Computed values

epsilon-FeSi-type NiSi, (001) face, d_slab = 4.5 Å
functional: WC
density of states within about 0.2 eV of the Fermi level: 0.393 states/eV per atom

β-Ge₃N₄, (0001) face, d_slab = 7.7 Å
functional: HSE06@PBE
ionization energy: 6.80 eV

Pt2Si [I4/mmm], (101) surface, 9.9 Å film
functional: PBE
surface energy: 1.24 J/m²

ZrNb₂CN₂ [#139]
functional: PBEsol
volume: 11.2 Å³ per atom

TaNbP₂ [#7]
functional: HSE06
remark: doubtful: it includes the strain energy of another functional's geometry
energy of mixing from NbP and TaP in the I41md structure: -0.865 meV/atom

TaMoS₂Te₂ [#187], substitutional Sc on the Mo site, 1/4 substitution
functional: rev-vdW-DF2
lattice constant a: 3.435 Å
lattice constant c: 13.01 Å
mean distance from the doped site to its 6 nearest neighbours: 2.566 Å
change in volume per atom: 2.237 %

MnFeTi₂O₆ [#146], substitutional Co on the Mn site, 1/4 substitution
functional: PBEsol
substitution energy: 1.03 eV

SnGeSi [#44], (100) face, slab thickness 6.2 Å, H-passivated
functional: PBEsol
electron affinity: 3.43 eV

PbO [#129], ultrathin sheet, N = 2 layers
functional: rVV10
electron affinity: 2.57 eV

HfWN2 [P-6m2], O substituting for N, 1 in 18
functional: PBE
substitution energy: -0.43 eV

CaB₆ [#221], (110) face, d_slab = 5.9 Å
functional: LDA
remark: doubtful
work function: 5.35 eV
lab value: CaB6 (Pm-3m): work function = 2.86 eV (thermionic emitter)

ε-CoSi, (001) face, d_slab = 11.0 Å
functional: r2SCAN
work function: 4.56 eV
lab value: CoSi (P213): work function = 4.87 eV (polycrystal)